DFT results

Q: What does HSE06-D3(BJ)//r2SCAN+rVV10 give for Mo(CO)6 adsorbed on α-cristobalite SiO2(101) with 4.9 single silanols per nm² (1.63 nm² cell) (remark: not checked against measurements)?
A: The molecular adsorption energy (negative if bound) is -0.61 eV.

Task: estimate the transition-state theory on r2SCAN+rVV10 result for the reaction Ru(acac)2(CO)2 → Ru(acac)(CO)2* + acac* (Ru(acac)2(CO)2 = bis(acetylacetonato)dicarbonylruthenium) at a full inhibitor layer of butanethiol (bound by BuSH → C4H9S* + ½ H2; 5.7 per nm²) on bare Ru(0001) (1.57 nm² cell, gas at 10 Pa) (remark: not checked against measurements; a structure isn't fully relaxed; a surface atom is drawn up, over an unknown barrier; from a constrained structure, not a true saddle; the final products' energy is unknown; with estimated vibrations).
Answer: log10(r_net / s⁻¹) per site at 150 °C, competing reactions neglected -87.6, log10(r_net / s⁻¹) per site at 250 °C, competing reactions neglected -71.6 and log10(r_net / s⁻¹) per site at 350 °C, competing reactions neglected -60.6

Q: What does transition-state theory on optB88-vdW//r2SCAN+rVV10 give for the reaction [C6H5N]H* + AlMe2(OiPr) → [C6H5N]AlMe(OiPr)* + CH4 (AlMe2(OiPr) = isopropoxodimethylaluminium) at a full inhibitor layer of aniline (bound by aniline → C6H6N* + ½ H2; 2.7 per nm²) on bare W(110) (1.48 nm² cell, gas at 10 Pa) (remark: not checked against measurements; with estimated vibrations)?
A: The Arrhenius activation energy for reaction from the adsorbed state (250 °C) is 1.30 eV, the log10 k_fwd (k_fwd in s⁻¹, adsorbed reactant) at 250 °C is 0.6, the log10 of the reverse rate constant in s⁻¹ at 250 °C is -1.4, the log10 of the rate coefficient for desorption of the gaseous product in s⁻¹ at 250 °C is 12.5 and the log10 of the reactive uptake coefficient at 250 °C is -6.7.

Task: estimate the transition-state theory on optB88-vdW//r2SCAN+rVV10 result for dicarbonyl(cyclopentadienyl)(ethyl)ruthenium adsorbed on a full inhibitor layer of butanethiol (bound by BuSH → C4H9S* + ½ H2; 5.6 per nm²), less one molecule per cell, on bare TiN(100) slab (1.78 nm² cell, gas at 10 Pa) (remark: not checked against measurements; its electronic state is in doubt; the reference layer relaxed to a lower form; with estimated vibrations).
Answer: common logarithm of the fraction of sites occupied by the intact molecule at equilibrium at 250 °C, disregarding reactions -8.7

Q: What does transition-state theory on rev-vdW-DF2//r2SCAN+rVV10 give for the reaction O-H* + HfCp(OMe)3 → O-Hf(C5H5)(OMe)2* + MeOH (HfCp(OMe)3 = (cyclopentadienyl)trimethoxohafnium) at a full inhibitor layer of aniline (bound by aniline + OH* → C6H6N* + H2O; 4.2 per nm²) on amorphous HfO2 with 6.7 OH per nm² (1.19 nm² cell, gas at 10 Pa) (remark: not checked against measurements; a surface atom is drawn up, over an unknown barrier; an unconfirmed saddle; one patch of a glass that a learned potential made; with estimated vibrations)?
A: The log10 k_fwd (k_fwd in s⁻¹, adsorbed reactant) at 250 °C is -12.9.

Task: estimate the optB88-vdW//r2SCAN+rVV10 result for the reaction SiH(NMe2)3 → Si(NMe2)3* + H* (SiH(NMe2)3 = tris(dimethylamino)silane) at a full inhibitor layer of butanethiol (bound by BuSH → C4H9S* + ½ H2; 6.1 per nm²) on bare Cu(111) (1.48 nm² cell) (remark: not checked against measurements; a structure isn't fully relaxed; a surface atom is drawn up, over an unknown barrier; from a constrained structure, not a true saddle; its electronic state is in doubt).
Answer: ΔE‡ relative to the separated reactants 3.07 eV, E_a from the adsorbed state 3.71 eV and shift of the transition-state energy by the inhibitor, inhibited less uninhibited surface, each at its best site 3.70 eV